{"formula": "NaTi7V7O24(SO4)", "sg": "P1", "xc": "r²SCAN+U", "formation energy per atom [eV atom⁻¹]": -2.71}